DFT results

| formula | symmetry | system | theory | mean atomic volume [Å3/atom] |
|---|---|---|---|---|
| Ca3MgSn2 | Immm | no spin | r2SCAN | 30 |